With r2SCAN, we obtain for an O vacancy next to substitutional N on the O site in monoclinic hafnia (on the O site with 3 Hf neighbours at a mean 2.08 Å and the O site with 3 Hf neighbours at a mean 2.08 Å, net spin 0 μB at charge +3 and 1 μB at charge +2, in a metastable form at charge +3) (remark: one charge is never the lowest (negative U); the host also self-traps holes; such energies were too low in their lab check) a vertical photoionization energy (hole release from charge +3) of 3.99 eV.